DFT results

V_Al on the Al/Ru-terminated (110) surface of Os2Al3-type Ru2Al3, ideal cut; r²SCAN (remark: not checked against measurements; its lowest form is Ru vacancy plus Ru on Al's site; this ideal face wouldn't be stable in equilibrium; uses lower magnetic states in which it wasn't relaxed); E_f,eff (300 °C, stoichiometric bulk reference) 1.82 eV
OH-terminated wz-CoO(0001), 5.7 bridge-bonded OH per nm², a model for cobalt's native oxide, reaction Hf(OiPr)4 → Hf(OiPr)3* + OiPr* (Hf(OiPr)4 = tetraisopropoxohafnium), 1.40 nm² cell; optB88-vdW//r²SCAN+rVV10 (remark: not checked against measurements; this method nearly closes the oxide's gap); final-state energy with products adsorbed, relative to reactants at infinite separation -2.57 eV
Rh(cyclo[CCHCHCHCH])(CH2CHCHCH2) on Rh(211); optB88-vdW//rev-vdW-DF2 (remark: the same calculation in rev-vdW-DF2 missed its lab check); energy of formation from Rh(s), CH4(g) and H2(g) 6.76 eV
CsCl-type RuAl(110) / C11b WSi2(110) junction, listed from the bottom up, matched at 11:8 surface cells, strained by up to 2.1%, each crystal's close-packed rows turned from the last one's by 13°; r²SCAN (remark: an idealized interface); interlayer spacing (between the lower RuAl and the upper WSi2) 2.30 Å; minimum Al–Si separation between the underlying RuAl and the overlying WSi2 2.60 Å; minimum Al–W separation between the underlying RuAl and the overlying WSi2 2.68 Å; minimum Ru–Si separation between the underlying RuAl and the overlying WSi2 2.31 Å; minimum Ru–W separation between the underlying RuAl and the overlying WSi2 2.54 Å
orthorhombic ZrO2 (Pca2_1, No. 29), Na substitutional on Zr (NaZr); DD-RSH-CAM (remark: this charge state isn't settled); closest sodium–oxygen distance, charge state -3 2.21 Å; sodium displacement from the lattice site in the -3 charge state 0.06 Å
clean Si(001)-2×1 with a single Sn atom immediately beneath the site, reaction SiH2Cl2(g) → SiHCl2* + H* (dissociative adsorption) at the two atoms of one dimer (bare Si and bare Si), 2.36 nm² cell; transition-state theory on rev-vdW-DF2//r²SCAN+rVV10 (remark: r2SCAN+rVV10 missed its lab check on barriers); lg(k/s⁻¹), adsorbed state → TS, at 800 °C 11.3; lg(k/s⁻¹), adsorbed state → TS, at 1000 °C 11.4
AlCl3 adsorbed on bare InAs(110), coverage 0.64 per nm², intact; r²SCAN+rVV10 (remark: this method missed its lab check); ΔE_ads relative to ½ Al2Cl6(g) -1.41 eV
nitrogen substituting for oxygen in amorphous InGaZnO4, mean over sites; DD-PBE0 (remark: a learned potential made the glass; not checked against measurements, and a related check on crystals missed; a single hole may be bound too weakly); correlation energy U including structural relaxation 0.20 eV
an intermediate of the gas-phase ligand exchange HfCl4 + AlI3 → HfCl3I + AlClI2, singlet, with both the old and the new bonds; r²SCAN-D4//ωB97X-D3(BJ) (remark: not checked against measurements); enthalpy relative to the separated reactants at 298 K -61.7 kJ mol⁻¹
clean GaAs(001)-β2(2×4), reaction HCl(g) → Cl* + H* (dissociative adsorption) at the two atoms of one dimer (bare As and bare As), the dimer is a top one, 2.55 nm² cell; r²SCAN+rVV10 (remark: the saddle may be that of another motion); zero-point correction to the activation barrier (from an intermediate) -0.02 eV; zero-point energy correction to the transition-state energy relative to the separated reactants 0.04 eV
MoOF2(ads) on Mo(321); optB88-vdW//rev-vdW-DF2 (remark: the same calculation in rev-vdW-DF2 missed its lab check; some starts fell apart, so it may be short-lived); binding energy to the surface (negative if bound) -5.44 eV; energy of formation from Mo(s), HF(g), H2O(g) and H2(g) -4.36 eV
gas-phase dissociative electron attachment e⁻ + GeMe(OMe) → Ge(OMe) + CH3⁻; ωB97M-V//ωB97X-D3(BJ) (remark: not checked against measurements); minimum energy thermochemically required for the reaction at 0 K 2.75 eV
monoclinic Ga2O3, As substitutional on O (AsO), on the O site with 4 Ga neighbours at a mean 2.01 Å, net spin 0 μB at charge +5 and 1 μB at charge +4; DD-r²SCAN (remark: it has rearranged away from the named sites; the same atoms are lower as another defect; one charge is never the lowest (negative U); an unsure charge correction; such values missed their lab check); structural relaxation energy of the q = +5 state from the atomic positions of the q = +4 state 2.13 eV; S_HR in charge state +5, from the geometry of charge state +4 46; effective harmonic phonon energy of the q = +5 potential energy curve in the +5/+4 configuration coordinate diagram 43 meV; effective harmonic phonon energy of the q = +4 potential energy curve in the +5/+4 configuration coordinate diagram 31 meV
thermal ALD of RuAl on Al-terminated RuAl(100) from Ru3(CO)12, then Al(N(CH3)2)3, then H2, doses: 10 Pa for 2 s then 100 Pa for 10 s then 100 Pa for 10 s, with 5 s purges; a mean-field microkinetic model on RPBE//rev-vdW-DF2 (worse than guessing on published processes) (remark: this model missed its lab check; growth from the precursor alone may be false; the model has no sink for the precursor's carbon, so any that stays limits growth; no growth of RuAl, with solid C favoured; that may be false, as this functional puts deposition too far uphill; the co-reactant alone keeps depositing its own metal); net growth per cycle of aluminum at a deposition temperature of 200 °C 0.00 atoms/nm²; net growth per cycle of ruthenium at a deposition temperature of 200 °C 0.00 atoms/nm²; net growth per cycle of aluminum at a deposition temperature of 300 °C 0.00 atoms/nm²; net growth per cycle of ruthenium at a deposition temperature of 300 °C 0.00 atoms/nm²; net growth per cycle of aluminum at a deposition temperature of 400 °C 0.00 atoms/nm²; net growth per cycle of ruthenium at a deposition temperature of 400 °C 0.00 atoms/nm²
gas-phase reaction MoO2Cl2 + SiH3N(CH3)2 → MoO2(N(CH3)2)Cl + SiH3Cl; PW6B95-D3(BJ)//ωB97X-D3(BJ) (remark: not checked against measurements); ΔH‡ (298 K, singlet path, vs. separated reactants) 15.1 kJ mol⁻¹
gaseous SnH(NCMe), name: (acetonitrile)hydridotin; ωB97M-V//ωB97X-D3(BJ) (remark: not checked against measurements); adiabatic electron affinity (anion is a weakly bound complex of fragments) 1.06 eV